Task: estimate the PBEsol ΔSCF on r2SCAN+rVV10 geometries result for an N atom (bonded to 2 C and Ti, and to Mo of the surface; one of 3 alike) of intact adsorbed Ti(NMe2)4 on adsorbate-free Mo (110) facet (at a coverage of 0.89/nm²) (remark: not checked against measurements).
Answer: core-level N 1s binding-energy shift (relative to N bonded to 2 C and Ti in gaseous Ti(NMe2)4, after adding the adsorbate-free surface's work function) 0.53 eV

Task: estimate the r2SCAN+rVV10//rev-vdW-DF2 result for an adlayer of PtCp on Si-terminated PtSi(011) (axes b < a < c) (1.58 nm² of surface per periodic cell) (remark: not checked against measurements).
Answer: mean formation energy per adsorbate (0.6 per nm², against Pt(s), CH4(g) and H2(g)) 5.54 eV, mean formation energy per adsorbate (1.9 per nm², against Pt(s), CH4(g) and H2(g)) 5.56 eV, mean formation energy per adsorbate (2.5 per nm², against Pt(s), CH4(g) and H2(g)) 5.60 eV, mean formation energy per adsorbate (3.2 per nm², against Pt(s), CH4(g) and H2(g)) 5.65 eV and mean formation energy per adsorbate (5.1 per nm², against Pt(s), CH4(g) and H2(g)) 6.23 eV